DFT results

In-Ga-Zn oxide (amorphous, 3:1:1 metal atomic ratio), O atom (bonded to 3 In; 2.27 Å from the defect) at an O vacancy (charge +2; the missing O was bonded to 2 In, 1 Ga and 1 Zn; nearest metals Zn at 2.1 Å, In at 2.4 Å, Ga at 2.5 Å, In at 2.7 Å and Zn at 3.3 Å) by HSE06 on r2SCAN geometries (remark: such values missed their lab check; a learned potential made the glass; includes a lasting rearrangement of the glass) => oxygen-17 quadrupolar coupling C_Q -4.81 MHz
amorphous InGaZnO4 of low density (5.53 g/cm³), O atom (bonded to 4 In at 2.13 to 2.43 Å), defect-free, quenched sample 3 by HSE06 on r2SCAN geometries (remark: such values missed their lab check; a learned potential made the glass) => oxygen-17 quadrupolar coupling C_Q 3.45 MHz
amorphous In-Ga-Zn oxide (In:Ga:Zn = 2:1:3), O atom (bonded to 3 In and 1 Zn; 2.76 Å from the defect) at an O vacancy (charge 0; the missing O was bonded to 2 In and 1 Zn; nearest metals Zn at 1.7 Å, In at 1.9 Å, In at 2.1 Å, In at 3.3 Å and Zn at 3.5 Å) by LAK on r2SCAN geometries (remark: such values missed their lab check; a learned potential made the glass; it may ionize in a larger cell) => oxygen-17 quadrupolar coupling C_Q 2.02 MHz
amorphous In-Ga-Zn oxide (In:Ga:Zn = 10:1:1), O atom (bonded to 3 In; 3.06 Å from the defect) at an O vacancy holding one H (charge -1; as H on metal; the missing O was bonded to 4 In; nearest metals In at 2.2 Å, In at 2.2 Å, In at 2.2 Å, In at 2.3 Å and In at 3.6 Å) by r2SCAN (remark: such values missed their lab check; a learned potential made the glass; it may ionize in a larger cell; metals trap two of the electrons, and in HSE06 such forms are almost never as stable as charge +1) => oxygen-17 quadrupolar coupling C_Q 4.65 MHz, quadrupole asymmetry parameter η 0.19
In-Ga-Zn oxide (amorphous, 2:1:1 metal atomic ratio), O atom (bonded to 4 In; 3.42 Å from the defect) at an O vacancy (charge 0; the missing O was bonded to 3 In and 1 Ga; nearest metals In at 1.8 Å, Ga at 1.9 Å, In at 2.6 Å, In at 3.4 Å and In at 3.6 Å) by r2SCAN (remark: such values missed their lab check; a learned potential made the glass) => oxygen-17 quadrupolar coupling C_Q 3.51 MHz, quadrupole asymmetry parameter η 0.07
In-Ga-Zn oxide (amorphous, 3:1:2 metal atomic ratio), O atom (bonded to 2 In and 2 Zn; 3.40 Å from the defect) at an O vacancy (charge 0; the missing O was bonded to 2 In and 1 Ga; nearest metals In at 1.7 Å, In at 2.3 Å, Ga at 2.4 Å, Ga at 3.1 Å and Zn at 3.5 Å) by HSE06 on r2SCAN geometries (remark: such values missed their lab check; a learned potential made the glass; it may ionize in a larger cell; the sign means little, as η is near 1) => oxygen-17 quadrupolar coupling C_Q 2.17 MHz
amorphous oxide of In and Zn in the atomic ratio 2:1, O atom (bonded to 4 In at 2.11 to 2.22 Å), non-defective cell, melt-quench realization 2 by LAK on r2SCAN geometries (remark: such values missed their lab check; a learned potential made the glass) => oxygen-17 quadrupolar coupling C_Q -2.18 MHz
amorphous oxide of In and Ga in the atomic ratio 1:2, O atom (bonded to 1 In and 2 Ga; 2.91 Å from the defect) at an O vacancy holding one H (charge +1; as H on metal; the missing O was bonded to 4 Ga; nearest metals Ga at 1.8 Å, Ga at 2.0 Å, Ga at 2.2 Å, Ga at 2.2 Å and Ga at 3.3 Å) by HSE06 on r2SCAN geometries (remark: such values missed their lab check; a learned potential made the glass) => oxygen-17 quadrupolar coupling C_Q 5.72 MHz